DFT results

Task: estimate the r²SCAN result for Ge3WN4 (P3m1).
Answer: calculated density 7.18 g cm⁻³, decomposition energy ΔEd (compound minus competing phases) 254 meV atom⁻¹, crystal binding energy relative to isolated atoms 4.86 eV/atom and electronic density of states at the Fermi level N(EF) 0.31 per eV per atom

Task: estimate the r2SCAN+rVV10 result for AuRhGe2S6 (Pc, no. 7).
Answer: formation energy per atom -0.39 eV/atom

Q: What does r²SCAN give for Gd2RuO5 (C2)?
A: The mean atomic volume is 13.0 Å3/atom.

Task: estimate the r²SCAN result for ilmenite-type MgGeO3 (R-3, no. 148).
Answer: shear modulus 108 GPa and Young's modulus of elasticity 271 GPa